1. Hf$_{2}$CN$_{4}$ [P$\bar{3}$m1], (11$\bar{2}$0) face, 8.8-Å-thick slab: LAK IP 5.23 eV
2. Rb$_{2}$MnHgCl$_{6}$ [Fm$\bar{3}$m], (100) face, 7.2-Å-thick slab: r2SCAN+rVV10 (remark: not the ground state; doubtful: the run may have ended in a false, metastable or unconverged electronic or spin state) IP 6.34 eV
3. Sn2TeSe6, neutral Te-on-Sn antisite in a sheet, 27-atom cell: HLE17 IP 7.09 eV
4. ordered Mg$_{0.5}$Cd$_{0.5}$S [Cm], (010) face, 8.1-Å-thick slab: LDA IP 6.24 eV
5. Sn$_{2}$ZnO$_{3}$ [Pmn2$_{1}$], nanosheet, 2 ML: HLE16 IP 5.93 eV
6. GaSeF [Pnnm], nanosheet, 1-layer: MS-B86bl IP 7.63 eV
7. B5As3Sb2 [C2], (100) surface, 7.8 Å film: HSE06 IP 5.51 eV
8. CdGeO$_{3}$ perovskite, (001) face, 10.5-Å-thick slab: LDA IP 6.84 eV
9. In4AlP2Sb3 [C2], (100) surface, 19.5 Å film: GGA-PBEsol IP 4.34 eV
10. ordered Bi$_{2}$Se$_{0.5}$Te$_{2.5}$ [C2/m], (010) face, 4.3-Å-thick slab: GGA-PBEsol IP 4.93 eV
11. Li$_{4}$BaBi$_{2}$ [R$\bar{3}$m], (11$\bar{2}$0) face, 12.1-Å-thick slab: LDA IP 3.56 eV
12. Cu2FeAlO4 [P-3m1], (10-10) surface, 4.9 Å film: HSE06 (remark: doubtful: this k-mesh is coarse for a metal) IP 5.70 eV
13. ordered Si$_{0.5}$Ge$_{0.25}$Sn$_{0.25}$ [P2/m], (100) face, H-passivated thin film, t = 13.3 Å: HSE06 IP 4.47 eV
14. In$_{4}$NP$_{3}$ [P3m1], (11$\bar{2}$0) face, 8.0-Å-thick slab: GGA-PBEsol IP 5.32 eV
15. LaLu$_{2}$AlO$_{6}$ [Pmn2$_{1}$], (010) face, 11.1-Å-thick slab: HSE06 IP 5.59 eV
16. HgGeSe [Pmn2$_{1}$], (100) face, 9.7-Å-thick slab: GGA-PBEsol IP 4.74 eV
17. CuSnBiSe$_{3}$ [P2$_{1}$/m], (001) face, 8.8-Å-thick slab: GGA-PBEsol IP 4.54 eV
18. CdS [P4$_{2}$/mnm], (110) face, 12.5-Å-thick slab: HSE06 IP 5.04 eV [measured: CdS (phase not stated): ionisation energy 6.7 eV (single crystal, (110) face, 1x1 surface)]
19. ordered Mg$_{0.5}$Cd$_{0.25}$Zn$_{0.25}$Te [R3m], (11$\bar{2}$0) face, 11.2-Å-thick slab: optB88-vdW IP 5.60 eV
20. FrZnBi, thin film exposing the (11$\bar{2}$0) face, thickness ≈ 9 Å, As substituted for the outermost Bi: HSE06 IP 3.61 eV
21. ordered PtS$_{0.5}$Se$_{1.5}$, nanosheet: HISS (remark: doubtful) IP 6.70 eV
22. RaO [P6$_{3}$/mmc], (11$\bar{2}$0) face, 7.8-Å-thick slab: TASK IP 1.44 eV
23. ordered GeS$_{0.375}$Se$_{0.375}$Te$_{0.25}$ [Cm], nanosheet, 1-layer: r2SCAN+rVV10 (remark: doubtful) IP 4.81 eV
24. Cs2HgSnTe4 [I-42m], (100) surface, 9.0 Å film: HSE06 IP 5.62 eV